Calculated properties

| formula | symmetry | functional | result |
|---|---|---|---|
| Mg3NSb | Pm-3m | r2SCAN | density 4.228 g/cm³; mean distance to the nearest neighbour 2.352 Å; lattice constant a 4.344 Å; mean distance from the Sb site to its 12 nearest neighbours 3.072 Å |
| InAl3P3Sb | Pmm2 | SG4 | lowest optical phonon at the zone centre (negative if imaginary) 57.25 cm⁻¹ |